DFT results

K2TiSnO4 (Pmmn); r2SCAN shifted to the HSE06 gap; onset of direct absorption at 1 per μm: 3.96 eV; theoretical onset above band gap: 0.31 eV; onset of direct absorption at 10 per μm: 4.04 eV; direct absorption at 589 nm: 0.00 per μm; efficiency of an ideal solar cell 0.5 μm thick by direct absorption: 0.0 %
orthorhombic SrPtP2O7 (No. 74); r²SCAN; elastic constant (C44): 47.8 GPa; elastic constant (C55): 28.7 GPa; elastic constant (C66): 21.6 GPa